Calculated properties

crystal & symmetry & functional & result \\
\hline
Cs2TlCrSe3 & C2/m & DFT (PBE) & total magnetic moment per atom 0.0 μB/atom \\
Ba1 H2 O1 S1 & Pnma & r²SCAN+rVV10 & total magnetic moment per atom 0.0 μB/atom \\
Cu1 I1 & C2/m & vdW-DF-cx & total magnetic moment per atom 0.0 μB/atom \\
Co1 O2 & Pnma & r²SCAN+rVV10 & formation energy per atom -1.2 eV per atom \\